Simulation summary

* TaNbNi₂Si₂ (No. 31): SevenNet-l3i5 (machine-learned potential) formation energy per atom -0.7 eV atom⁻¹
* AuSnSb₂ (No. 122): DFT-PBEsol formation energy per atom 0.0 eV atom⁻¹
* CuIn₂Sb₂ (No. 14): DFT-HSE06 (remark: doubtful: it includes the strain energy of another functional's geometry) formation energy per atom 0.0 eV atom⁻¹
* Ga₂BN₃ (No. 38): DFT (LDA) (remark: doubtful: it includes the strain energy of another functional's geometry) formation energy per atom -0.6 eV atom⁻¹
* Cs₃RbSn₄Bi₄ (No. 8): PET-OMat-S+D3(BJ) (machine-learned potential) formation energy per atom -0.3 eV atom⁻¹
* MnFe₂Ge (No. 216): DFT-HSE06 (remark: doubtful: it includes the strain energy of another functional's geometry) formation energy per atom 0.2 eV atom⁻¹
* Ba₂SrTaO₆ (No. 12): DFT-r2SCAN formation energy per atom -3.0 eV atom⁻¹
* InGeTe3 (P-31m): SCAN+rVV10 formation energy per atom -0.2 eV atom⁻¹
* Sc₃Ru₂PdIn₃ (No. 189): MS-PBEl (remark: doubtful: it includes the strain energy of another functional's geometry) formation energy per atom -0.5 eV atom⁻¹
* Ba₄AlIn₃Sn₄H₄ (No. 156): DFT-PBEsol formation energy per atom -0.5 eV atom⁻¹
* Rb₃Li₃ZnCd₂S₆ (No. 22): DFT-r2SCAN formation energy per atom -1.3 eV atom⁻¹
* B₄AsP₃ (No. 215): DFT-HSE06 formation energy per atom -0.4 eV atom⁻¹
* SnGe (No. 4): DFT-r2SCAN formation energy per atom 0.2 eV atom⁻¹
* BeZnS₂ (No. 8): PET-OMat-S (machine-learned potential) formation energy per atom -0.9 eV atom⁻¹
* SrCa₃Sn₂O₈ (No. 38): WC (remark: doubtful: it includes the strain energy of another functional's geometry) formation energy per atom -2.4 eV atom⁻¹
* InAlTe₃ (No. 9): r2SCAN+D3(BJ)-ATM formation energy per atom -0.5 eV atom⁻¹
* EuGa (No. 12): DFT-PBEsol formation energy per atom -0.5 eV atom⁻¹
* Ca₄Rh₄SnSi₂GeN₄ (No. 6): DFT-HSE06 formation energy per atom -0.9 eV atom⁻¹
* Cd₂SnGeP₂As₂ (No. 5): DFT-r2SCAN formation energy per atom -0.2 eV atom⁻¹
* TiTa₂Si₂Ge₄ (No. 5): DFT-PBEsol formation energy per atom -0.5 eV atom⁻¹
* Ge₂Si (No. 5): SG4 (remark: doubtful: it includes the strain energy of another functional's geometry) formation energy per atom 0.1 eV atom⁻¹
* HfTiSnS₆ (No. 8), isolated sheet, 1L: r2SCAN+D3(BJ) formation energy per atom -1.2 eV atom⁻¹
* Mg2LaAs2 (P-3m1): r2SCAN+SOC (remark: doubtful: it includes the strain energy of another functional's geometry) formation energy per atom -1.1 eV atom⁻¹
* BeZnCd₂SeTe₃ (No. 8): r2SCAN+rVV10 (remark: doubtful: it includes the strain energy of another functional's geometry) formation energy per atom -0.5 eV atom⁻¹